| Formula | Symmetry | System | experiment | Theory | Result |
|---|---|---|---|---|---|
| TlInF$_3$ | I4/mmm | - | - | r2SCAN | lattice constant a 4.294 Å; lattice constant c 20.16 Å; density 6.723 g/cm³; mean distance to the nearest neighbour 2.290 Å; shortest distance between two atoms 2.114 Å |
| TiPd$_2$ | I4/mmm | Cd$_{Ti}$, doped with 11.1% cadmium | - | r2SCAN | lattice constant a 3.245 Å; lattice constant c 8.748 Å; mean distance from the doped site to its 14 nearest neighbours 2.922 Å; change in volume per atom 0.871 % |
| CaZn$_2$GaAl | I-4m2 | - | - | r2SCAN | lattice constant a 4.092 Å; lattice constant c 11.21 Å; density 4.731 g/cm³; mean distance to the nearest neighbour 2.641 Å; shortest distance between two atoms 2.448 Å |
| NbS2 | P42/mnm | - | NbS2 (phase not stated): density 4.4 g/cm³ | r2SCAN | lattice constant a 6.040 Å; lattice constant c 3.358 Å; density 4.257 g/cm³; mean distance to the nearest neighbour 2.427 Å; mean distance from Nb to its 6 nearest neighbours 2.458 Å |
| GeSe2 | I-42d | Pd substituting for Ge, 1 in 16 | - | r2SCAN | lattice constant a 5.985 Å; lattice constant c 9.405 Å; mean distance from the doped site to its 4 nearest neighbours 2.414 Å; change in volume per atom -0.485 % |
| Sc$_2$Pd$_2$Sn | P4/mbm | - | - | r2SCAN | lattice constant a 7.570 Å; lattice constant c 3.319 Å; density 7.360 g/cm³; mean distance to the nearest neighbour 2.780 Å; mean distance from Sn to its 14 nearest neighbours 3.191 Å |
| ScHfPt$_6$ | P4/mmm | - | - | PBEsol | lattice constant a 3.970 Å; lattice constant c 7.930 Å |
| Ba$_7$F$_{12}$Cl$_2$ | P-6 | Br$_{Cl}$ (18-fold site), 1 in every 4 substituted | - | r2SCAN | lattice constant a 10.65 Å; lattice constant c 4.186 Å; mean distance from the doped site to its 18 nearest neighbours 3.530 Å; change in volume per atom 0.732 % |
| Pt$_2$PdNi$_9$ | P4/mmm | - | - | r2SCAN | lattice constant a 3.620 Å; lattice constant c 10.85 Å |
| BiSb$_3$S$_6$ | P2$_1$/m | As$_{Sb}$ (site 1 of 3), doped with 5.56% arsenic | - | HSE06 | lattice constant a 11.52 Å; lattice constant b 3.851 Å; lattice constant c 11.98 Å; mean distance from the doped site to its 3 nearest neighbours 2.314 Å; change in volume per atom -0.332 % |
| Al$_2$TiO$_5$ | Cmc2$_1$ | Si$_{Al}$ (site 1 of 2), 1 in every 12 substituted | - | r2SCAN | lattice constant a 3.614 Å; lattice constant b 9.457 Å; lattice constant c 9.531 Å; mean distance from the doped site to its 6 nearest neighbours 1.897 Å; change in volume per atom -0.090 % |
| Cd3Hg2Se2Te3 | Cm | Zn substituting for Cd (next to 4 Te), 1 in 9 | - | r2SCAN | lattice constant a 14.96 Å; lattice constant b 4.524 Å; lattice constant c 11.02 Å; mean distance from the doped site to its 4 nearest neighbours 2.652 Å; change in volume per atom -1.404 % |
| Ba$_2$AuCu | Pmc2$_1$ | - | - | r2SCAN | lattice constant a 4.704 Å; lattice constant b 6.483 Å; lattice constant c 8.627 Å |
| CaPt$_2$In | P6$_3$/mmc | Cd$_{Ca}$, 1 in every 8 substituted | - | r2SCAN | lattice constant a 4.556 Å; lattice constant c 8.939 Å; mean distance from the doped site to its 8 nearest neighbours 2.949 Å; change in volume per atom -1.117 % |
| La$_3$Pt$_2$Ge$_2$ | Immm | - | - | r2SCAN | lattice constant a 4.339 Å; lattice constant b 4.402 Å; lattice constant c 18.65 Å; density 8.874 g/cm³; mean distance to the nearest neighbour 2.802 Å; mean distance from Pt to its 5 nearest neighbours 2.749 Å |
| HfSi$_2$C$_3$ | P3m1 | Al$_{Si}$ (site 4 of 4), doped with 25% aluminum | - | r2SCAN | lattice constant a 3.253 Å; lattice constant c 16.38 Å; mean distance from the doped site to its 4 nearest neighbours 2.020 Å; change in volume per atom 3.145 % |